Simulation summary

SnC7 (P-43m)
functional: DFT-PBEsol
effective mass of electrons: 0.48 m₀

HfO2 (hafnia), two-dimensional structure
functional: DFT-PBE
effective mass of electrons: 1.51 m₀

In4GaAlP6 (P3m1)
functional: DFT (LDA)
effective mass of electrons: 0.11 m₀

Pb2HfTiO6 (P4/mmm)
functional: DFT-PBE
remark: doubtful
effective mass of electrons: 0.78 m₀

ordered Na0.5Li0.5O (P3m1)
functional: DFT-PBEsol
effective mass of electrons: 0.75 m₀

RbBe2BO3F2 (R32)
functional: DFT-PBEsol
effective mass of electrons: 0.54 m₀

GeSi5 (P2/m), P = 1 GPa
functional: GFN1-xTB (tight binding)
effective mass of electrons: 0.39 m₀

chalcopyrite beryllium silicon nitride, uniaxial strain ∥ [001]: +0.8%
functional: DFT-PBE
remark: doubtful
effective mass of electrons: 0.38 m₀

Cd3BeS2Se2 (Cmm2)
functional: DFT-PBEsol
effective mass of electrons: 0.14 m₀

WMoS3Se, sheet, +1.6% uniaxial strain in its plane, at right angles to a shortest lattice vector, other dimensions held
functional: GLLB-SC
effective mass of electrons: 0.37 m₀

ordered Hf0.5Zr0.5O2 (Pmmn), uniaxial strain ∥ [100]: -0.5%
functional: DFT (LDA)
effective mass of electrons: 0.84 m₀

B2NP (R3m)
functional: DFT-PBE
effective mass of electrons: 0.41 m₀

Pd3P2S8 (palladium thiophosphate) (P-3m1), ε = +3% along [1-100], all other strain components zero
functional: PBE+D3(BJ)
effective mass of electrons: 1.05 m₀

cubic SrF2 (Fm-3m), -0.8% biaxial strain in the (110) plane
functional: DFT-PBE
effective mass of electrons: 0.51 m₀

Cs4CdPb3Br12 (Im-3m)
functional: DFT (r2SCAN)
effective mass of electrons: 0.30 m₀

Pb2SbCl (P3m1)
functional: WC
effective mass of electrons: 0.34 m₀

ordered Hf0.75Zr0.25O2 (Pmm2), -1.5% (010) biaxial strain
functional: r²SCAN+rVV10
effective mass of electrons: 1.01 m₀

HfPtS2Se2 (Pm)
functional: WC
effective mass of electrons: 0.49 m₀

Y2InGaO6 (R3)
functional: DFT-PBEsol
effective mass of electrons: 0.38 m₀

As2Te3, sheet
functional: DFT-PBE
effective mass of electrons: 1.21 m₀

2H-zinc(II) selenide, -0.75% (0001) biaxial strain
functional: DFT-PBEsol
effective mass of electrons: 0.10 m₀
expt.: unstrained ZnSe (phase not stated): electron mass = 0.17 m_e (300 K, zincblende and wurtzite not distinguished)

LiBiZr2Se6 (Pmm2)
functional: DFT (LDA)
remark: doubtful: the gap is so narrow that the bands may be inverted
effective mass of electrons: 0.59 m₀

vacancy-ordered double perovskite rubidium hexabromostannate, -0.75% (001) biaxial strain
functional: DFT (r2SCAN)
effective mass of electrons: 0.36 m₀

zinc-blende cadmium sulphide
functional: TPSS
effective mass of electrons: 0.13 m₀
expt.: CdS (phase not stated): electron mass = 0.21 m_e (weighted average over directions)

Sc4Al3N7 (R-3m), -1% biaxial strain in the (0001) plane
functional: DFT-PBEsol
effective mass of electrons: 0.31 m₀

MgCd2Se3 (P21), ε = +1% along [010], all other strain components zero
functional: DFT (r2SCAN)
effective mass of electrons: 0.15 m₀

Li2S (Fm-3m), on the lattice of Li2Se
functional: PBE+D3
effective mass of electrons: 0.42 m₀

ordered In0.25Ga0.75N (Cm), (100) plane strained biaxially by +1%, remaining dimensions unchanged
functional: DFT-PBE
effective mass of electrons: 0.09 m₀

SnPbSi2O8 (Pm), in the SnGeSi2O8 lattice
functional: TPSS
effective mass of electrons: 0.39 m₀

cubic PZO
functional: WC
effective mass of electrons: 0.27 m₀

LiBe2BO3F2 (R32)
functional: DFT-PBEsol
effective mass of electrons: 0.66 m₀

Ga3TeSeS, two-dimensional structure, biaxial strain ε_∥ = +1.5%
functional: DFT (r2SCAN)
effective mass of electrons: 0.20 m₀